B3LYP predicts that orthorhombic PbSn3Se2Te2 (space group Fmm2) has an energy of mixing from Pb2SeTe and Sn2SeTe in the Pmm2 structure of 0.284 meV/atom.
HSE06 gives monoclinic PbSnSeTe (space group C2) an energy of mixing from Pb2SeTe and Sn2SeTe in the Pmm2 structure of 0.693 meV/atom.